{"formula": "MgGeSe2", "sg": "P-3m1", "xc": "r²SCAN", "Bader volume averaged over Mg sites [Å3]": 6.2, "Bader volume averaged over Ge sites [Å3]": 18.1, "Bader volume averaged over Se sites [Å3]": 31.8}
{"formula": "MnCo₆Al₅", "sg": "Cmmm", "xc": "r²SCAN", "Bader volume averaged over Mn sites [Å3]": 10.5, "Bader volume averaged over Co sites [Å3]": 16.8, "Bader volume averaged over Al sites [Å3]": 5.1}